4H-SiC (P6$_3$mc, #186), Sn substitutional on C (SnC), 4H, hexagonal carbon site, +1 charge state with 1 unpaired electron, defect density 1e20 cm⁻³, electron-phonon scattering neglected, isotropic average by PBEsol (partly with r²SCAN force constants) + T-matrix and Boltzmann transport (remark: the same calculation in r2SCAN missed its lab check on dopants that give free carriers; the defect's scattering is probably a little low; leaves out scattering by the defect's spin or reorientation; rough, as its electronic state depends on the k-points; sensitive to a small gap between the defect's levels) -> phonon thermal conductivity degradation (T = 300 K) 73 %, added lattice thermal resistivity Δ(1/κ$_L$) at 300 K 6.3 m K/kW
C (Fd-3m), Zn on C's site, charge +1, 3 unpaired electrons, no free-carrier scattering, 1e20 defects/cm³ by r²SCAN + T-matrix and Boltzmann transport (remark: this method missed its lab check on dopants that give free carriers; leaves out scattering by the defect's spin or reorientation) -> phonon thermal conductivity degradation (T = 300 K) 75 %, added lattice thermal resistivity Δ(1/κ$_L$) at 300 K 1.3 m K/kW